We ran rev-vdW-DF2 on surface-bound Ru(PF₃) on aluminum-terminated RuAl(100) and found that its shortest bond from adsorbate Ru to surface Al is 2.46 Å, its shortest bond from adsorbate Ru to surface Ru is 2.92 Å, its Ru-P bond length within the adsorbate is 2.20 Å and its F-P bond length within the adsorbate is 1.60 Å.